* a shorted capacitor of wurtzite AlN (0001) between Ru(0001) electrodes, 8 cation planes thick, hcp Ru strained to fit the film, abrupt single-domain model, with 1/3 N added for each outermost cation at its top interface, polarized toward the top interface: LDA on r2SCAN+rVV10 geometries (remark: the same calculation in HSE06 missed its lab check) electron barrier (interface that the polarization points away from) 2.68 eV, electron barrier (interface that the polarization points toward) 2.60 eV, hole barrier (interface that the polarization points away from) 1.64 eV, hole barrier (interface that the polarization points toward) 1.72 eV
* polar Pca2_1 Hf₀.₅Zr₀.₅O₂(001) slab between the (110) faces of two gold electrodes shorted together, 8-cation-plane slab with ordered cations, fcc Au epitaxially strained to the slab, atomically abrupt contacts, no domain walls, zero of polarization at cubic fluorite: LDA on r2SCAN+rVV10 geometries (remark: the same calculation in HSE06 missed its lab check; the electrode is strained by up to 6.0%; an electrode reconstructed) electron barrier (interface that the polarization points away from) 2.66 eV, electron barrier (interface that the polarization points toward) 2.71 eV, hole barrier (interface that the polarization points away from) 1.40 eV, hole barrier (interface that the polarization points toward) 1.34 eV
* short-circuited TiC(110)/Hf₀.₅Zr₀.₅O₂(001)/TiC(110) capacitor with a ferroelectric Pca2_1 film, 8 cation planes thick, ordered alloy, rock-salt TiC strained to fit the film, single domain, polarization counted from cubic fluorite: LDA on r2SCAN+rVV10 geometries (remark: the same calculation in HSE06 missed its lab check; an electrode reconstructed; an interface reacted) electron barrier (interface that the polarization points away from) 1.57 eV, electron barrier (interface that the polarization points toward) 1.06 eV, hole barrier (interface that the polarization points away from) 2.42 eV, hole barrier (interface that the polarization points toward) 2.93 eV
* capacitor at V = 0 (film: wurtzite Al₀.₆₇Sc₀.₃₃N (0001), both electrodes: TiN (111) with Ti termination), 8 cation planes thick, ordered alloy with zigzag chains of the rarer cation, rock-salt TiN strained to fit the film, single domain, with Si in place of all the outermost cations at its top interface, polarized toward the top interface: PBEsol with a finer k-mesh on r2SCAN+rVV10 geometries (remark: the same calculation in HSE06 missed its lab check; the electrode is strained by up to 5.6%) electron barrier (interface that the polarization points away from) 0.47 eV, electron barrier (interface that the polarization points toward) 1.61 eV, hole barrier (interface that the polarization points away from) 2.36 eV, hole barrier (interface that the polarization points toward) 1.22 eV
* short-circuited TaN(111)/Pca2_1-Hf₀.₅Zr₀.₅O₂(001)/TaN(111) heterostructure with each electrode terminated by its Ta plane, ordered alloy slab spanning 8 cation planes, NaCl-structure TaN constrained to the film's in-plane lattice, one domain, abrupt interfaces, 1/2 extra hydrogen per outermost cation at the top interface, P referenced to cubic fluorite and pointing at that interface: TASK on r2SCAN+rVV10 geometries (remark: the same calculation in HSE06 missed its lab check; an electrode reconstructed) electron barrier (interface that the polarization points away from) 1.30 eV, electron barrier (interface that the polarization points toward) 1.07 eV, hole barrier (interface that the polarization points away from) 4.06 eV, hole barrier (interface that the polarization points toward) 4.30 eV
* short-circuited TiN(111)/Pca2_1-Hf₀.₅Zr₀.₅O₂(001)/TiN(111) heterostructure with each electrode terminated by its Ti plane, 8 cation planes thick, ordered alloy, rock-salt TiN strained to fit the film, abrupt single-domain model, polarization counted from cubic fluorite, with W in place of all the outermost cations and 1 O added for each outermost cation at its top interface, polarized toward the top interface: HSE06 band edges on the r2SCAN+rVV10 line-up (remark: this method missed its lab check; sensitive to spin) electron barrier (interface that the polarization points away from) 1.50 eV, electron barrier (interface that the polarization points toward) 2.67 eV, hole barrier (interface that the polarization points away from) 4.33 eV, hole barrier (interface that the polarization points toward) 3.15 eV
* short-circuited capacitor of monoclinic P21/c HfO₂ (001) between Ta-terminated TaN(111) electrodes, 8 cation planes thick, clamped to the polar phase's lattice, twofold axis a along the polar phase's long axis, rock-salt TaN strained to fit the film, abrupt single-domain model: PBEsol on r2SCAN+rVV10 geometries (remark: the same calculation in HSE06 missed its lab check) electron barrier (mean of both interfaces) 0.49 eV, hole barrier (mean of both interfaces) 3.56 eV
* short-circuited Fe(001)/KNbO₃(001)/Fe(001) capacitor with a tetragonal P4mm film, film: 17 cation layers, termination: NbO₂, electrodes: Fe (bcc) strained to the film, model: abrupt single-domain: PBEsol on r2SCAN+rVV10 geometries (remark: the same calculation in HSE06 missed its lab check; sensitive to the k-mesh; carriers spilled into the film in r2SCAN+rVV10, so barriers and fields reflect a pinned band edge, not the interface) electron barrier (interface that the polarization points away from) 0.21 eV, electron barrier (interface that the polarization points toward) -0.42 eV, hole barrier (interface that the polarization points away from) 1.33 eV, hole barrier (interface that the polarization points toward) 1.96 eV
* short-circuited asymmetric capacitor of tetragonal BaTiO₃ (001) (P4mm) on SrRuO₃(001) with SrO termination, topped by Pd(001), 17 cation planes with TiO₂ terminal layers, cubic perovskite SrRuO₃ plus fcc Pd taking the film's in-plane lattice constant, abrupt single-domain, final polarization downward from spontaneous switching of the opposite starting polarity: spin-polarized r2SCAN+rVV10 on geometries relaxed without spin (remark: the same calculation in HSE06 missed its lab check; sensitive to spin; a band edge is near the Fermi level in r2SCAN+rVV10, so carriers may spill into the film) electron barrier (interface that the polarization points away from) 0.52 eV, electron barrier (interface that the polarization points toward) 0.12 eV, hole barrier (interface that the polarization points away from) 1.70 eV, hole barrier (interface that the polarization points toward) 2.10 eV
* polar Pca2_1 Hf₀.₅Zr₀.₅O₂(001) slab between the (110) faces of two molybdenum electrodes shorted together, 8 cation planes thick, ordered alloy, bcc Mo strained to fit the film, abrupt single-domain model, polarization relative to cubic fluorite, Ti replacing the metal in the top electrode's first plane, P pointing toward the top interface: LDA on r2SCAN+rVV10 geometries (remark: the same calculation in HSE06 missed its lab check; a band edge is near the Fermi level in r2SCAN+rVV10, so carriers may spill into the film; electrons in the film probably pin an interface's barrier) electron barrier (interface that the polarization points away from) 1.17 eV, electron barrier (interface that the polarization points toward) 0.24 eV, hole barrier (interface that the polarization points away from) 2.79 eV, hole barrier (interface that the polarization points toward) 3.72 eV
* tetragonal PbTiO₃ (001) (space group P4mm) grown on SrO-terminated SrRuO₃(001) and capped by SrO-terminated SrVO₃(001), in short circuit, 17 cation planes thick, ending in TiO2, cubic perovskite SrRuO3 and cubic perovskite SrVO3 strained to fit the film, abrupt single-domain model, polarized away from the top interface, reached by spontaneous reversal from the opposite polarity: HSE06 band edges on the r2SCAN+rVV10 line-up (remark: this method missed its lab check; carriers spilled into the film in r2SCAN+rVV10, so barriers and fields reflect a pinned band edge, not the interface) electron barrier (interface that the polarization points away from) 1.48 eV, electron barrier (interface that the polarization points toward) 0.22 eV, hole barrier (interface that the polarization points away from) 1.37 eV, hole barrier (interface that the polarization points toward) 2.64 eV
* short-circuited SrVO₃(001)/wurtzite GaN(0001)/SrVO₃(001) capacitor with SrO-terminated electrodes, monodomain film of 8 cation layers, SrVO₃ in the cubic perovskite structure strained to match it, abrupt interfaces: PBEsol on r2SCAN+rVV10 geometries (remark: the same calculation in HSE06 missed its lab check; an electrode reconstructed; sensitive to spin; carriers spilled into the film in r2SCAN+rVV10, so barriers and fields reflect a pinned band edge, not the interface; in GaN, electron barriers came out too high and hole barriers too low) electron barrier (interface that the polarization points away from) 2.21 eV, electron barrier (interface that the polarization points toward) -0.55 eV, hole barrier (interface that the polarization points away from) -0.31 eV, hole barrier (interface that the polarization points toward) 2.45 eV
* short-circuited Mo(110)/wurtzite Al₀.₆₇Sc₀.₃₃N(0001)/Mo(110) capacitor, 8 cation planes thick, ordered alloy with zigzag chains of the rarer cation, bcc Mo strained to fit the film, single domain, with Y in place of all the outermost cations at its top interface, polarized toward the top interface: TASK on r2SCAN+rVV10 geometries (remark: the same calculation in HSE06 missed its lab check; an interface reacted) electron barrier (interface that the polarization points away from) 1.37 eV, electron barrier (interface that the polarization points toward) 2.21 eV, hole barrier (interface that the polarization points away from) 2.65 eV, hole barrier (interface that the polarization points toward) 1.80 eV
* slab of Pca2_1 ZrO₂(111) in contact on both sides with the (111) surface of short-circuited palladium electrodes, 6 cation layers, mismatch taken up by straining the fcc Pd, abrupt interfaces, no domain walls, P = 0 taken at cubic fluorite: LDA on r2SCAN+rVV10 geometries (remark: the same calculation in HSE06 missed its lab check) electron barrier (interface that the polarization points away from) 1.86 eV, electron barrier (interface that the polarization points toward) 1.71 eV, hole barrier (interface that the polarization points away from) 1.92 eV, hole barrier (interface that the polarization points toward) 2.08 eV
* short-circuited capacitor of monoclinic P21/c ZrO₂ (001) between O-terminated RuO₂(100) electrodes, 8 cation planes thick, clamped to the polar phase's lattice, twofold axis a along the polar phase's long axis, rutile RuO2 strained to fit the film, abrupt single-domain model: TASK on r2SCAN+rVV10 geometries (remark: the same calculation in HSE06 missed its lab check; an electrode reconstructed) electron barrier (mean of both interfaces) 3.09 eV, hole barrier (mean of both interfaces) 1.87 eV
* Pca2_1 ZrO₂(001) ferroelectric capacitor with Ni-terminated NiSi₂(001) electrodes under short-circuit boundary conditions, monodomain ferroelectric 8 cation layers thick, NiSi₂ (CaF2 structure) constrained to its in-plane lattice, abrupt interfaces, polarization with respect to Fm-3m fluorite: LDA on r2SCAN+rVV10 geometries (remark: the same calculation in HSE06 missed its lab check; the electrode is strained by up to 5.8%) electron barrier (interface that the polarization points toward) 2.44 eV, hole barrier (interface that the polarization points toward) 1.34 eV
* short-circuited Pd(001)/PbZr₀.₅Ti₀.₅O₃(001)/Pd(001) capacitor with a tetragonal P4mm film, 16 cation planes thick, ending in (Zr,Ti)O2 below and PbO above, ordered alloy, fcc Pd strained to fit the film, single domain, polarized toward the top interface: PBEsol on r2SCAN+rVV10 geometries (remark: the same calculation in HSE06 missed its lab check; sensitive to the k-mesh; sensitive to spin) electron barrier (interface that the polarization points away from) 1.53 eV, electron barrier (interface that the polarization points toward) 1.78 eV, hole barrier (interface that the polarization points away from) 0.86 eV, hole barrier (interface that the polarization points toward) 0.61 eV